Formula & Symmetry & Case & Functional & Remark & Result \\
\hline
monoclinic K2RuF2Cl4 & No. 12 & Ca substitutional on K, sublattice concentration 1/8 & HSE06 & doubtful & theoretical widest DOS gap near the Fermi level E$_F$ 0.505 eV \\
Ruddlesden–Popper Ba$_3$Sn$_2$O$_7$ & - & substitutional Pb on the Sn site, substitution level 1/4 & PBEsol & - & theoretical widest DOS gap near the Fermi level E$_F$ 1.315 eV; theoretical HOMO-LUMO energy gap ΔE$_{HL}$ 1.315 eV \\
cubic lithium orthoniobate & I-43m & substitutional Fe on the Nb site, substitution level 1/4 & PBEsol+SOC & - & theoretical widest DOS gap near the Fermi level E$_F$ 1.412 eV; theoretical HOMO-LUMO energy gap ΔE$_{HL}$ 1.412 eV \\
SiN2 & Pa-3 & Al substituting for Si, 1 in 8 & HSE06 & - & theoretical widest DOS gap near the Fermi level E$_F$ 6.359 eV; theoretical HOMO-LUMO energy gap ΔE$_{HL}$ 0.000 eV \\